DFT results

Compound  Case  Functional  Remark  Result
the reaction N2* → 2 N* on Rh(111) precovered with 6.0 N per nm²  1.01 nm² cell  harmonic transition-state theory on optB88-vdW//rev-vdW-DF2  the same calculation in rev-vdW-DF2 missed its lab check on clean surfaces' barriers; the layer has a lower arrangement that the search missed  200 °C forward rate constant, log10(k/s⁻¹) -21.1; 300 °C forward rate constant, log10(k/s⁻¹) -15.4; 400 °C forward rate constant, log10(k/s⁻¹) -11.4; log10 of the reactive sticking probability at 300 °C, assuming no blocking by the layer -26.2
splitting of surface-bound MoO$_{2}$(NH$_{3}$)Cl into surface-bound MoO$_{2}$(NH$_{3}$) and one chlorine adatom on the (001) face of beta-Mo$_{2}$N terminated by molybdenum and nitrogen  -  harmonic transition-state theory on RPBE//rev-vdW-DF2  the barrier may be too low, as DFT didn't follow the whole path  200 °C forward rate constant, log10(k/s⁻¹) 8.2; 300 °C forward rate constant, log10(k/s⁻¹) 9.0; 400 °C forward rate constant, log10(k/s⁻¹) 9.6; common logarithm of the rate constant of the back reaction in s⁻¹ per site, at 300 °C and unit coverages 5.6
decomposition of adsorbed CCHCHCHC(C)CC to adsorbed CCHCHCHCC and adsorbed C2 on the Mo(321) surface  -  harmonic transition-state theory on RPBE//rev-vdW-DF2  -  200 °C forward rate constant, log10(k/s⁻¹) 9.8; 300 °C forward rate constant, log10(k/s⁻¹) 10.5; 400 °C forward rate constant, log10(k/s⁻¹) 10.9; common logarithm of the rate constant of the back reaction in s⁻¹ per site, at 300 °C and unit coverages 2.2
CF$_{3}$C(O)O* → CF$_{3}$CO* + O* on Ru(0001)  -  harmonic transition-state theory on rev-vdW-DF2  this method missed its lab check on barriers  200 °C forward rate constant, log10(k/s⁻¹) 5.5; 300 °C forward rate constant, log10(k/s⁻¹) 6.8; 400 °C forward rate constant, log10(k/s⁻¹) 7.6; common logarithm of the rate constant of the back reaction in s⁻¹ per site, at 300 °C and unit coverages 2.5
the reaction CH3CH2C(O)CHCCC* → CH3CHC(O)CHCCC* + H* on Ir(211)  -  harmonic transition-state theory on optB88-vdW//rev-vdW-DF2  the same calculation in rev-vdW-DF2 missed its lab check on barriers  200 °C forward rate constant, log10(k/s⁻¹) 4.8; 300 °C forward rate constant, log10(k/s⁻¹) 6.1; 400 °C forward rate constant, log10(k/s⁻¹) 7.0; common logarithm of the rate constant of the back reaction in s⁻¹ per site, at 300 °C and unit coverages 2.8
splitting of adsorbed SiIN(C(CH$_{3}$)(NCH$_{3}$))(CH$_{3}$) into surface-bound SiI and N,N'-dimethylacetamidinate fragments on the CoSi(100) face terminated by both cobalt and silicon  Me-amd: N,N'-dimethylacetamidinate  harmonic transition-state theory on rev-vdW-DF2  this method missed its lab check on barriers; an adsorbate has partly split; close to its periodic image, so may depend on the cell's size  200 °C forward rate constant, log10(k/s⁻¹) 11.8; 300 °C forward rate constant, log10(k/s⁻¹) 11.9; 400 °C forward rate constant, log10(k/s⁻¹) 11.9
reaction cyclo[CH(SiH2)CHCHCHCH]* → (Cp)* + SiH2* on Si-terminated ZrSi2(021) (axes c < a < b)  -  harmonic transition-state theory on RPBE//rev-vdW-DF2  -  200 °C forward rate constant, log10(k/s⁻¹) 7.0; 300 °C forward rate constant, log10(k/s⁻¹) 8.1; 400 °C forward rate constant, log10(k/s⁻¹) 8.9; common logarithm of the rate constant of the back reaction in s⁻¹ per site, at 300 °C and unit coverages 4.9
reaction Me-amd* → CH3CNCH3* + CH3N* on Ni/Si-terminated NiSi(111)  Me-amd: N,N'-dimethylacetamidinate  harmonic transition-state theory on RPBE//rev-vdW-DF2  -  200 °C forward rate constant, log10(k/s⁻¹) 6.8; 300 °C forward rate constant, log10(k/s⁻¹) 7.8; 400 °C forward rate constant, log10(k/s⁻¹) 8.6; common logarithm of the rate constant of the back reaction in s⁻¹ per site, at 300 °C and unit coverages 2.0
breakup of surface-bound SiHCl$_{2}$ into surface-bound SiCl$_{2}$ and H fragments on (021)-oriented, Si-terminated C49 TiSi$_{2}$ (crystal axes chosen so that a < c < b)  -  harmonic transition-state theory on RPBE//rev-vdW-DF2  -  200 °C forward rate constant, log10(k/s⁻¹) 8.1; 300 °C forward rate constant, log10(k/s⁻¹) 9.0; 400 °C forward rate constant, log10(k/s⁻¹) 9.6; common logarithm of the rate constant of the back reaction in s⁻¹ per site, at 300 °C and unit coverages 6.4
the reaction AlClI* → AlI* + Cl* on Al/Ir-terminated IrAl(110)  -  harmonic transition-state theory on r2SCAN+rVV10//rev-vdW-DF2  the same calculation in rev-vdW-DF2 missed its lab check on barriers  200 °C forward rate constant, log10(k/s⁻¹) 4.1; 300 °C forward rate constant, log10(k/s⁻¹) 5.4; 400 °C forward rate constant, log10(k/s⁻¹) 6.4; common logarithm of the rate constant of the back reaction in s⁻¹ per site, at 300 °C and unit coverages 8.3